Calculated properties

1. VNbCu2O6 [R3]: DFT-r2SCAN (remark: doubtful) mean nearest-neighbour (NN) distance of niobium for a coordination number of 3 1.898 angstrom
2. ordered Ta1.75Nb0.25C [Pm]: DFT-r2SCAN mean nearest-neighbour (NN) distance of niobium for a coordination number of 3 2.187 angstrom, mean nearest-neighbour (NN) distance of tantalum for a coordination number of 3 2.187 angstrom